| crystal | symmetry | case | functional | remark | result |
|---|---|---|---|---|---|
| Sc4N | C2/m | - | DFT (r2SCAN) | the magnetic order is undecided | largest site-resolved magnetic moment 0.48 μB; μ$_{0M}$ 0.19 T; absolute DOS spin polarization at E$_F$ 12 %; lowest energy among non-FM spin configurations, referenced to FM 0.0 meV per magnetic atom |
| Li$_2$CuVO$_4$ | Pmn2$_1$ | - | r2SCAN+U | - | magnetic moment 0.00 μB per atom |
| Cu$_2$Ga$_2$O$_5$ | P$\bar{1}$ | - | DFT (r2SCAN) | - | calculated band gap 0.64 eV |
| KNiC13NF4 | P1 | - | r2SCAN+rVV10 | - | bulk modulus B 80 GPa |
| MgTa$_2$O$_5$ | C2/m | - | DFT (r2SCAN) | - | calculated band gap 0.56 eV |
| YCo(BO$_3$)$_2$ | P2/c | - | r2SCAN+U | - | largest site-resolved magnetic moment 3.03 μB; lowest energy among non-FM spin configurations, referenced to FM -23.4 meV per magnetic atom |
| NiW$_2$O$_7$ | C2/c | - | PET-OMat, harmonic, on a structure that the potential relaxed and DFT didn't | - | lowest Γ-point optical phonon frequency from a machine-learned potential (negative if imaginary) 68 cm-1; highest Γ-point phonon frequency without LO-TO splitting (machine-learning potential) 932 cm-1; lowest phonon frequency at cell-doubling wavevectors from a machine-learning potential (negative if imaginary) 43 cm-1; largest imaginary phonon frequency from a machine-learning potential (given as negative, 0 if none) 0 cm-1; phonon ω$_{max}$ (MLIP) 957 cm-1; average vibrational frequency calculated with a machine-learned force field 381 cm-1 |
| LiAlGeSe$_4$ | I$\bar{4}$ | - | DD-r2SCANH with spin-orbit coupling | - | offset of the lowest direct gap above the band gap computed with DD-r²SCANH 0.47 eV |
| TaRu | P2/m | - | DFT (r2SCAN) | - | formation energy per atom -0.43 eV per atom |
| CsMoO$_3$F | P4bm | (0 0 1) facet | r2SCAN+rVV10 | may be polar | γ$_{surf}$ 1.21 J/m^2 |
| BaFe$_6$As$_4$O$_{20}$ | Pm | - | r2SCAN+U | - | density ρ 3.81 g/cc; energy relative to competing phases 114 meV/atom |
| BeAlMoO4 | Pnma | - | r2SCAN+U | - | magnetic moment 0.00 μB per atom |
| FeMoF$_6$ | P2/c | - | r2SCAN+U | - | V/N 13.3 Å³/atom |
| K21Sm5Th3Sb16 | R3 | - | r2SCAN+rVV10 | 4f levels left out | calculated band gap 1.42 eV |
| Bi2Fe2O7 | P1 | - | r2SCAN+U | - | V/N 12.6 Å³/atom |
| chalcopyrite MgSnP$_2$ | - | metal: Mg | DFT (r2SCAN) | - | reductive stability limit versus magnesium metal 0.62 V; theoretical Mg capacity of the first reduction plateau 523 mAh/g; oxidation potential vs. Mg metal 0.66 V; Mg capacity of the first oxidation step 131 mAh/g |